First-principles data

crystal  symmetry  case  method  result
monoclinic AsBi3P2  Cm, monoclinic  -  r²SCAN+D3(BJ)  crystallographic density Dx 7.514 g/cm^3; mean distance to the closest neighbouring atom 2.682 angstrom; length of lattice vector a 11.70 angstrom; lattice constant b 4.004 angstrom; c-axis lattice parameter 8.224 angstrom; cell angle beta (conventional cell) 118.8 deg
monoclinic zirconium titanium oxide (ZrTi2O6)  Cm, monoclinic  at 10 GPa  r²SCAN+D3(BJ)  εs 30.0